DFT results

## Cd$_6$TeSe$_5$ (Cm)
PET-OMat-S (machine-learned potential) results
Hill-averaged shear modulus G$_H$: 15.10 GPa
VRH-averaged elastic modulus E: 40.46 GPa
highest Γ-point phonon frequency of the simulation cell: 180.0 cm-1
mixing energy relative to CdSe and CdTe in the R3m structure: 7.865 meV per atom
ν$_H$: 0.340
longitudinal sound velocity v$_l$ (polycrystalline): 3.409 km/s

## delafossite AgInO2 (R-3m)
rMS-RPBEl results
calculated VBM–CBM gap: 0.29 eV
experiment: band gap = 2.0 eV

## Fe$_2$RuCo$_3$Ga$_6$ intermetallic (C2/m)
r2SCAN meta-GGA results
remark: doubtful
mass density: 9.034 g/cm^3
mean NN distance: 2.490 Å
length of lattice vector a: 8.117 Å
b lattice parameter: 6.000 Å
length of lattice vector c: 6.473 Å
β (conventional cell): 109.6 °

## scheelite-type hafnium silicate
r2SCAN meta-GGA results
mass density: 7.712 g/cm^3
mean NN distance: 1.730 Å
length of lattice vector a: 4.720 Å
length of lattice vector c: 10.46 Å
mean Hf-site bond distance (CN = 8): 2.194 Å
experiment: density = 7.76 g/cm³ (scheelite type), a = 4.719, c = 10.433 Å (scheelite type)

## Pt$_4$Al intermetallic (I4/m)
HSE06 hybrid DFT results
calculated VBM–CBM gap: 0.00 eV

## Sr$_4$GeTe$_5$ (I4/mmm)
r²SCAN+SOC results
atomic volume: 35.8 Å³/atom

## Ca$_2$RhSi (calcium rhodium silicide) (Amm2)
r2SCAN meta-GGA results
bulk resistivity at room temperature: 28.0 micro-ohm cm

## K$_5$H$_4$I (Immm)
HLE17 results
remark: doubtful
directional harmonic mean hole mass ⟨1/m$_h$*⟩⁻¹: 6.445 m_e

## Al$_3$B$_2$NP$_4$ (R3m)
HSE06 hybrid DFT results
E$_f$: -0.44 eV/atom

## Pb$_3$SnS$_4$ (lead tin sulfide) (R-3m), (0001) in-plane biaxial strain of +1.2%
r2SCAN meta-GGA results
atomic volume: 26.4 Å³/atom

## MoSi2-type AlCr$_2$, (110) in-plane biaxial strain of -0.8%
HSE06 hybrid DFT results
atomic volume: 12.1 Å³/atom

## BaAgCuSi (barium silver copper silicide) (R3m)
PET-MAD-S 1.6 (machine-learned potential) results
atomic volume: 23.3 Å³/atom

## HgZn$_5$Te$_6$ (mercury zinc telluride) (C222)
r2SCAN meta-GGA results
calculated VBM–CBM gap: 1.30 eV

## In$_3$Ge (indium germanide) (I4/mmm), with the lattice vectors of In$_3$Sn
DFT-LDA results
mean Fermi velocity ⟨v$_F$⟩: 10.46 10⁵ m/s

## Li2PbSSe2 (Cmc21)
HSE06 hybrid DFT results
mass density: 4.461 g/cm^3
mean NN distance: 2.523 Å
length of lattice vector a: 12.64 Å
b lattice parameter: 7.201 Å
length of lattice vector c: 6.724 Å
mean Pb-site bond distance (CN = 4): 2.573 Å

## CuGaAl (P4/nmm)
r2SCAN meta-GGA results
electronic DOS in a window of about ±0.2 eV centered on the Fermi energy: 0.266 states/eV per atom
free-carrier plasma energy averaged over all directions: 8.011 eV
basal-plane Drude plasma energy ħω_p: 8.147 eV
ω$_p$ ∥ c: 7.730 eV
bulk resistivity × MFP, directional mean: 9.371 10⁻¹⁶ Ω m²
in-plane ρλ product: 9.072 10⁻¹⁶ Ω m²

## monoclinic silver carbonate, pressurized to 2.5 GPa
HSE06 hybrid DFT results
remark: without LO-TO splitting
top zone-centre optical mode: 1578 cm-1

## barium stannate (BaSnO$_3$) (Imma)
HSE06 hybrid DFT results
calculated VBM–CBM gap: 2.60 eV
experiment: BaSnO3 (perovskite, Pm-3m): band gap = 3.1 eV

## In2Ga2STe3 (P3m1), +3% biaxial strain in the (0001) plane, other dimensions held
r²SCAN+D3(BJ) results
lowest zone-center optical phonon frequency (negative if imaginary): 14.99 cm-1

## BaCaBeSb$_2$ (barium calcium beryllium antimonide) (Cmc2$_1$), (100) in-plane biaxial strain of +0.8%
GGA-PBEsol results
lowest zone-center optical phonon frequency (negative if imaginary): 53.85 cm-1

## CoNiCu$_{10}$ intermetallic (C2/m)
r²SCAN+rVV10 results
magnetic moment: 0.16 Bohr magnetons per atom

## Y$_2$Sc$_3$N$_5$ (yttrium scandium nitride) (R3m)
GGA-PBEsol results
remark: doubtful
directional harmonic mean hole mass ⟨1/m$_h$*⟩⁻¹: 1.719 m_e

## Mg$_4$TaNbN$_6$ (magnesium tantalum niobium nitride) (Cm), pressurized to 10 GPa
r2SCAN meta-GGA results
remark: without LO-TO splitting
top zone-centre optical mode: 862 cm-1

## Sc4InAl (P-6m2), +3% shear strain between [0001] and [1-100]
HSE06 hybrid DFT results
remark: without LO-TO splitting
top zone-centre optical mode: 282 cm-1

## copper(I) oxide (Cu$_2$O) (Fm-3m)
r2SCAN meta-GGA results
mass density: 7.199 g/cm^3
mean NN distance: 2.205 Å
length of lattice vector a: 5.092 Å
mean Cu-site bond distance (CN = 4): 2.205 Å
experiment: Cu2O (cuprite, Pn-3m): density = 6.1 g/cm³ (specific gravity)

## Zn$_3$MgSe$_3$Te (P3m1), (11-20) in-plane biaxial strain of +1%
HSE06 hybrid DFT results
lowest zone-center optical phonon frequency (negative if imaginary): 40.53 cm-1

## AlMo7 (P4/mmm)
GGA-PBEsol results
remark: without LO-TO splitting
top zone-centre optical mode: 325 cm-1

## FeCo2Zn (Fm-3m)
PET-OMat-S (machine-learned potential) results
lowest zone-center optical phonon frequency (negative if imaginary): 201.4 cm-1

## Mn$_2$Fe$_2$PdNi intermetallic (P2/m)
HSE06 hybrid DFT results
remark: without LO-TO splitting
top zone-centre optical mode: 267 cm-1

## PtZrSe$_3$Te (P3m1)
HISS results
remark: doubtful
calculated VBM–CBM gap: 0.25 eV

## trimanganese silicide (Mn$_3$Si) (Pm-3m), with the lattice vectors of Mn$_3$Ge
GGA-PBEsol results
electronic DOS in a window of about ±0.2 eV centered on the Fermi energy: 1.089 states/eV per atom
mean Fermi velocity ⟨v$_F$⟩: 1.839 10⁵ m/s
electron spin polarization in an energy window around E$_F$: 62.52 %
highest spin magnetic moment among all atomic sites: 1.675 μB
experiment: unstrained Mn3Si (DO3, Fm-3m): ordered moment = 0.19 μB (for Mn, A,C site)

## CaCdOTe (P63mc)
MACE-MPA-0+D3(BJ) (machine-learned potential) results
bulk modulus: 53 GPa